formula, system, theory, remark, result
CH3C(CH2)CH2 adsorbed on Ru(0001), -, RPBE//rev-vdW-DF2, the same calculation in rev-vdW-DF2 missed its lab check, ΔEf [CH4(g)/H2(g) reference] 3.75 eV
"aqueous cleavage of the Si-O bond of Si(OH)-O at a corner of the cage Si4O6, whose other corners bear H (a cluster model of SiO2) by water", "3 further explicit waters, in pure water, associative path", LC-ωPBE-D3(BJ)/SMD//B3LYP-D4, this method missed its lab check; the change with temperature is unreliable, per-bond log10 TST rate (rate in s⁻¹) in water alone at T = 80 °C 2.3; per-bond log10 TST rate (rate in s⁻¹) in water alone at T = 160 °C 2.6
gas-phase dissociative electron attachment e⁻ + TiCpH3 → TiH3 + Cp⁻, -, PBE0-D3(BJ)//ωB97X-D3(BJ), not checked against measurements, thermochemical reaction threshold ΔE(0 K) 2.14 eV
bare W(110), "C atom (bonded to H and 2 C, and to W of the surface) of intact adsorbed acetylacetone (enol), coverage 0.88 per nm²", PBEsol ΔSCF on r2SCAN+rVV10 geometries, "its lab check passed, but had no case like this", "C 1s binding energy (referenced to the Fermi level, calibrated to one measured line) 284.23 eV"
the gas-phase reaction MgCp(vinyl) → MgCp + vinyl, -, ωB97M(2)//PBE0-D3(BJ), not checked against measurements, bond strength as the dissociation enthalpy at T = 298 K 297.8 kJ mol⁻¹
a-InGaZnO4 at a low density of 5.53 g/cm³, "O atom (bonded to 3 In and 1 Zn; 3.76 Å from the defect) at an O vacancy holding one H (charge -1; as H on metal; the missing O was bonded to 3 In and 1 Zn; nearest metals In at 1.7 Å, Zn at 2.0 Å, In at 2.5 Å, In at 2.7 Å and In at 2.8 Å)", r²SCAN, "such values missed their lab check; a learned potential made the glass; it may ionize in a larger cell; metals trap two of the electrons, and in HSE06 such forms are almost never as stable as charge +1", ¹⁷O quadrupole coupling constant (C_Q) -2.28 MHz; asymmetry ηQ of the quadrupole coupling tensor 0.84
"dissociative attachment of a free electron to PtF2 (gas phase, products PtF⁻ and F)", -, ωB97M-V//ωB97X-D3(BJ), not checked against measurements, thermochemical reaction threshold ΔE(0 K) 2.31 eV
In2O3 (amorphous), "In atom (bonded to 5 O; 2.83 Å from the defect) at an O vacancy (charge +2; the missing O was bonded to 4 In; nearest metals In at 2.5 Å, In at 2.6 Å, In at 2.6 Å, In at 2.8 Å and In at 3.3 Å)", r²SCAN, "such values missed their lab check, which had only other elements; a learned potential made the glass", C_Q(¹¹⁵In) -242 MHz; asymmetry ηQ of the quadrupole coupling tensor 0.86